Simulation summary

Formula  Case  Functional  Remark  ¹¹⁵In C_Q [MHz]  Asymmetry parameter of the nuclear quadrupole interaction
InGaZnO<sub>4</sub> (amorphous, low density, 5.53 g/cm³)  In atom (bonded to 5 O and 1 H; to 5 O without the defect; 2.06 Å from the defect) at interstitial H (charge -1; as H on metal; nearest metals In at 1.8 Å, In at 2.1 Å, Zn at 2.9 Å, In at 3.4 Å and In at 3.5 Å)  DFT (r2SCAN)  such values missed their lab check, which had only other elements; a learned potential made the glass; usually not the lowest form at this charge  -161  0.73